Calculated properties

formula, space group, functional, remark, mixing energy relative to Mg₃As₂ and Mg₃Sb₂ in the Pn-3m structure [meV/atom]
As1 Mg3 Sb1, Cmme, DFT-PBEsol, doubtful: the cell and its end members may not have kept one structure, 4.200
ordered Mg₃Sb₀.₅As₁.₅, R-3m, DFT-PBEsol, doubtful: the cell and its end members may not have kept one structure, 2.713